Calculated properties

DFT-HSE06 gives cadmium incorporated on the gallium sublattice in monoclinic Sc3Zn7Ga2 (C2/m, monoclinic) (1 out of 6) a density of states within about 0.4 eV of the Fermi energy of 0.484 states/eV per atom.
DFT (LDA) predicts that the orthorhombic Sr2Cu2Zn(100) surface (Immm, orthorhombic) (8.5 Å thick layer) has a density of states within about 0.2 eV of the Fermi energy of 0.634 states/eV per atom.
DFT-r2SCAN predicts that the tetragonal NbAu4(100) surface (I4/m, tetragonal) (9.6 Å thick layer) has an average nearest-neighbour interatomic distance of 2.788 angstrom, a slab thickness between the outermost nuclei of 8.616 angstrom and a shortest interatomic distance d_min of 2.762 angstrom.
DFT-PBEsol predicts that the orthorhombic EuIrSn2(001) surface (Cmcm, orthorhombic) (11.2 Å thick layer) has a surface formation energy of 1.10 J/m2.
DFT-r2SCAN gives a neutral missing tungsten atom (14-fold site) in tetragonal Ta2VW3 (P4/mmm, tetragonal) (24-atom supercell, elemental reference states) (remark: doubtful) a formation energy E_f of 3.56 eV.
DFT-PBEsol gives a (10-10) film of Sc3RhCu2 (about 8 Å thick ({211} on the underlying cubic axes), with Ag for the outermost Cu) a density of states within about 0.2 eV of the Fermi energy of 0.824 states/eV per atom.
DFT-PBEsol gives a neutral missing oxygen atom (site 4 of 4) in triclinic NaMoO2 (P-1, triclinic) (32-atom supercell, elemental reference states) a formation energy E_f of 5.33 eV.
DFT (LDA) gives the orthorhombic YWN3(100) surface (Ama2, orthorhombic) (3.7 Å thick layer) (remark: doubtful: it includes the strain energy of another functional's geometry) a surface formation energy of 1.44 J/m2.
DFT-r2SCAN predicts that a neutral Sc vacancy in Sc2IrCo (P4/mmm) (32-atom cell) has a density of states within about 0.4 eV of the Fermi energy of 0.563 states/eV per atom, a spin polarization near the Fermi level of -29.71 % and a largest local spin magnetic moment μ_spin of 1.261 μ_B.
DFT-r2SCAN gives tetragonal Hf2PdH2 (I4/mmm, tetragonal) a density of states within about 0.2 eV of the Fermi energy of 0.646 states/eV per atom.
DFT-HSE06 gives the tetragonal ZrMnGe2(101) surface (P4/nmm, tetragonal) (10.4 Å thick layer) a density of states within about 0.2 eV of the Fermi energy of 0.324 states/eV per atom, a spin polarization near the Fermi level of 24.74 % and a largest local spin magnetic moment μ_spin of 4.219 μ_B.
DFT-PBEsol gives the (110) surface of HfTiTaPd (P4mm) (4.6 Å film) a density of states within about 0.2 eV of the Fermi energy of 1.334 states/eV per atom.